First-principles data

Formula  Symmetry  System  observed  Functional  Remark  Result
SbGe₂  P2, #3  -  -  GGA-PBEsol  -  density 6.846 g/cm³; mean distance to the nearest neighbour 2.743 Å; lattice constant a 2.991 Å; lattice constant b 23.37 Å; lattice constant c 3.994 Å; β of the conventional cell 111.9 °
Ni2InSb  Pmn21  (100) surface, 7.6 Å film  -  GGA-PBEsol  -  mean distance to the nearest neighbour 2.526 Å; distance between the film's outermost nuclei 6.122 Å; shortest distance between two atoms 2.512 Å
Ag  -  (110) surface plane, 5.7 Å thick film  work function = 4.52 eV (single crystal, (110) face, photoelectric)  revPBE  -  work function 3.96 eV
MgTa₂O₆  P4₂/mnm, #136  (001) surface plane, 18.4 Å thick film  -  GGA-PBEsol  -  surface energy 2.25 J/m2
ScTaC₂  R-3m, #166  (11-20) surface plane, 6.3 Å thick film  -  GGA-PBEsol  -  work function 3.54 eV
AsPTe₃  C2/m, #12  freestanding sheet, 1 layer thick  -  PBE+D3(BJ)  doubtful  cleavage energy 0.57 J/m2
layered perovskite Cs₃Sb₂Br₉  -  Ge_Sb defect, 1 out of 4  -  r²SCAN  doubtful: the moment doesn't fit the electron count, so bands are partly filled on this k-mesh  net spin moment of the cell 0.556 μB; largest spin moment on one atom 0.090 μB
WSe2  -  sheet  -  GGA-PBE  -  electron affinity 3.25 eV